First-principles data

Q: What does PET-OMAD-S (machine-learned potential) give for GeSi₉C₂ in Pm (remark: without LO-TO splitting)?
A: The highest zone-center phonon is 736 cm-1.

Task: estimate the SevenNet-l3i5 (machine-learned potential) result for La₂GeSiO₇ in Cm (remark: without LO-TO splitting).
Answer: highest zone-center phonon 932 cm-1

Task: estimate the GFN1-xTB (tight binding) result for InAlPAs in R3m (on the lattice of InGaPAs) (remark: without LO-TO splitting).
Answer: highest zone-center phonon 355 cm-1

Q: What does DFT-PBEsol give for LiPd2Ga in Fm-3m (on the lattice of LiPd2Sn) (remark: without LO-TO splitting)?
A: The highest zone-center phonon is 339 cm-1.